DFT results

Within r2SCAN+U shifted to the HSE06 gap, Fe2CrO5 (C2/c, no. 15) is found to have a calculated energy difference ΔE (absorption onset minus band gap) of 0.11 eV, a photon energy hν at the 10 per micron onset of direct absorption of 2.23 eV, an α_dir(589 nm) of 1.7 per μm and an ideal PCE at 0.5 μm absorber thickness (direct transitions only) of 19.2 %.

Within r2SCAN, La4Pd2Cu5 (P2/m, no. 10) is found to have a mean Bader effective charge QB of La of 1.41 e, a mean Bader effective charge QB of Pd of -1.05 e and a mean Bader effective charge QB of Cu of -0.71 e.

C12H8CuN4O2 (P-1, no. 2) was studied in r2SCAN+rVV10, where its C–H nearest-neighbor distance equals 1.08 Å, its C–N nearest-neighbor distance equals 1.19 Å, its C–O nearest-neighbor distance equals 1.20 Å and its Cu–N nearest-neighbor distance equals 1.94 Å.

Within r2SCAN+U, YZn3Mn4O12 (Im-3) is found to have an Y 4d orbital occupancy per atom of 1.1, an occupied Y 4d band centre relative to EF of -4.21 eV, a Zn 3d orbital occupancy per atom of 9.9, an occupied Zn 3d band centre relative to EF of -5.92 eV, a Mn 3d orbital occupancy per atom of 4.8 and an occupied Mn 3d band centre relative to EF of -4.94 eV.

Within r2SCAN, Zr5CS5 (C2/m, no. 12) is found to have a single-crystal elastic constant C46 of 1.2 GPa.

Sr2Ag3Ge (Pmm2, no. 25) was studied in r2SCAN, where its K0 equals 44 GPa.

Cs3TlBr6 (P21/c, no. 14) was studied in r2SCAN+rVV10, where its Cs 5p orbital occupancy per atom equals 6.0, its mean energy of the filled cesium 5p states measured from the valence band edge equals -6.42 eV, its Tl 6s orbital occupancy per atom equals 1.1, its mean energy of the filled thallium 6s states measured from the valence band edge equals -5.17 eV, its Tl 6p orbital occupancy per atom equals 1.4 and its Br 4p orbital occupancy per atom equals 5.5.

NaTl3In4I8 (R-3m, no. 166) was studied in r2SCAN+rVV10, where its E_hull equals 48 meV atom⁻¹, its atomization energy per atom equals 2.57 eV atom⁻¹, its D_calc equals 5.41 g cm⁻³ and its SOC-corrected formation energy equals -0.628 eV atom⁻¹.

Within r2SCAN, MnCo8 (I4/mmm, no. 139) is found to have a magnetic moment at the Mn site of 3.47 Bohr magnetons.

Within r2SCAN+U+rVV10, Tl2MnI2Br4 (C2/m, no. 12) is found to have a mean Bader effective charge QB of Tl of 0.71 e, a mean Bader effective charge QB of Mn of 1.33 e, a mean Bader effective charge QB of I of -0.30 e and a mean Bader effective charge QB of Br of -0.54 e.

Within r2SCAN, K3Fe2H9 (P63/mmc, no. 194) is found to have an E_hull of 1 meV atom⁻¹, an atomization energy per atom of 2.49 eV atom⁻¹ and a D_calc of 2.10 g cm⁻³.

Within r2SCAN+rVV10, Cs6Au2ClF3 (C2/m, no. 12) is found to have a F 2p orbital occupancy per atom of 5.8 and a mean energy of the filled fluorine 2p states measured from the valence band edge of -4.08 eV.

Within r2SCAN, Ni4Pd5Pt2 (C2/m) is found to have a magnetization of 0.47 T and a spin polarization ratio at the Fermi level of -69 %.

BaZn(SeO3)2 (P21/c, no. 14) was studied in r2SCAN shifted to the HSE06 gap, where its photon energy hν at the 1 per micron onset of direct absorption equals 5.37 eV, its calculated energy difference ΔE (absorption onset minus band gap) equals 0.13 eV, its photon energy hν at the 10 per micron onset of direct absorption equals 5.68 eV, its α_dir(589 nm) equals 0.00 per μm and its ideal PCE at 0.5 μm absorber thickness (direct transitions only) equals 0.0 %.

MgPtSbO6 (P-31c) was studied in r2SCAN, where its shear modulus equals 67.7 GPa, its elastic modulus equals 174 GPa, its negative ratio of transverse to axial strain equals 0.29, its D_calc equals 7.12 g cm⁻³, its inverse volume compressibility equals 125 GPa and its universal anisotropy index A^U equals 0.63.

Cs4AuBr2Cl (P2/m, no. 10) was studied in r2SCAN + SOC, where its r2SCAN gap with SOC equals 3.65 eV.